Rh3Zn2Sb [P-3m1] by vdW-DF-cx (remark: doubtful: it includes the strain energy of another functional's geometry) => enthalpy of formation -0.4 eV atom⁻¹
BiAuO$_4$ [I$\bar{4}$, tetragonal] by WC (remark: doubtful: it includes the strain energy of another functional's geometry) => enthalpy of formation -0.3 eV atom⁻¹
LiNbPtHg [F-43m] by LDA => enthalpy of formation -0.4 eV atom⁻¹
hexagonal WVMo2S8 [No. 187] by rVV10 => enthalpy of formation -1.0 eV atom⁻¹
Ga$_2$Cu$_2$Ba [I4/mmm, tetragonal] by vdW-DF2 => enthalpy of formation -0.3 eV atom⁻¹
CuZr$_2$Sb$_3$ [P$\bar{4}$m2, tetragonal] by PBEsol => enthalpy of formation -0.5 eV atom⁻¹
Bi$_2$LaLi$_2$Na [P$\bar{3}$m1, trigonal] by PET-OMat-S (machine-learned potential) => enthalpy of formation -0.7 eV atom⁻¹
AlCo$_3$Y$_2$ [R$\bar{3}$m, rhombohedral] by AM05 => enthalpy of formation -0.3 eV atom⁻¹
In$_5$AuY [P4/mmm, tetragonal] by r2SCAN => enthalpy of formation -0.4 eV atom⁻¹
Au$_5$SiP [P4/mmm, tetragonal] by HSE06 => enthalpy of formation 0.2 eV atom⁻¹
In$_2$AlCo$_5$ [I4/mmm, tetragonal] by r2SCAN => enthalpy of formation 0.1 eV atom⁻¹
Y$_2$O [P6$_3$mc, hexagonal] by MACE-MPA-0 (machine-learned potential) => enthalpy of formation -1.9 eV atom⁻¹
MgHfAsP [P2/m] by r2SCAN+SOC => enthalpy of formation -1.0 eV atom⁻¹
Sc3Ti2GaCo6 [Immm] by r2SCAN (remark: doubtful) => enthalpy of formation -0.4 eV atom⁻¹
La$_2$Pd$_2$PBiO$_2$ [P4mm, tetragonal] by PBEsol => enthalpy of formation -1.9 eV atom⁻¹
Mg2Sn2GeO8 [C2] by MACE-MPA-0+D3(BJ) (machine-learned potential) => enthalpy of formation -2.2 eV atom⁻¹
Cu$_3$AuMg$_2$ [R$\bar{3}$m, rhombohedral] by SevenNet-0 (machine-learned potential) => enthalpy of formation -0.2 eV atom⁻¹
PtSnHf$_2$S$_8$ [P3m1, trigonal] by LDA (remark: doubtful: it includes the strain energy of another functional's geometry) => enthalpy of formation -1.2 eV atom⁻¹
MoNbV$_2$Si$_4$ [Pmm2, orthorhombic] by PBEsol => enthalpy of formation -0.4 eV atom⁻¹
AlTi$_2$C MAX phase [P6$_3$/mmc, hexagonal] by r2SCAN+SOC => enthalpy of formation -0.8 eV atom⁻¹
KNa2SbS2Se2 [Fmm2] by r2SCAN+D3(BJ)-ATM => enthalpy of formation -1.0 eV atom⁻¹
Mo$_3$S$_5$Te [P31m, trigonal] by rSCAN (remark: doubtful: it includes the strain energy of another functional's geometry) => enthalpy of formation -0.7 eV atom⁻¹
AlCsSi [P6$_3$/mmc, hexagonal] by PET-OMat-S+D3(BJ) (machine-learned potential) => enthalpy of formation 0.0 eV atom⁻¹
Pt$_2$NbSSe$_5$ [P3m1, trigonal] by r2SCAN (remark: doubtful: it includes the strain energy of another functional's geometry) => enthalpy of formation -0.6 eV atom⁻¹
Al$_3$GaN$_2$As$_2$ [P3m1, trigonal] by SCAN => enthalpy of formation -0.5 eV atom⁻¹
Al$_4$ZnIr$_5$ [P4/mmm, tetragonal] by LAK (remark: doubtful: it includes the strain energy of another functional's geometry) => enthalpy of formation -1.0 eV atom⁻¹
Al$_3$CuW$_4$ [P3m1, trigonal] by r2SCAN => enthalpy of formation 0.2 eV atom⁻¹
ZnAsSe$_2$S [P$\bar{1}$, triclinic] by LDA (remark: doubtful: it includes the strain energy of another functional's geometry) => enthalpy of formation -0.2 eV atom⁻¹
Co$_3$Fe$_2$Mn [P4/mmm, tetragonal] by vdW-DF-C09 (remark: doubtful: it includes the strain energy of another functional's geometry) => enthalpy of formation 0.0 eV atom⁻¹
Ge2Sb2S2Te3 [R3m] by OFR2 (remark: doubtful: it includes the strain energy of another functional's geometry) => enthalpy of formation -0.1 eV atom⁻¹
InAl$_3$PAsSb$_2$ [Amm2, orthorhombic] by PBEsol+D3(BJ)-ATM => enthalpy of formation -0.1 eV atom⁻¹
InZr$_3$ [P6$_3$/mmc, hexagonal] by HSE06 => enthalpy of formation -0.3 eV atom⁻¹